[MACE-MPA-0 (machine-learned potential)] ordered ScP0.25Sb0.75 (space group Cmmm, no. 65): shear modulus (Hill average) = 42.08 GPa, Young's modulus (Hill average) = 105.4 GPa, Poisson's ratio (Hill average) = 0.253, longitudinal speed of sound in a polycrystal = 5.029 km/s, transverse speed of sound in a polycrystal = 2.894 km/s, elastic Debye temperature = 332.6 K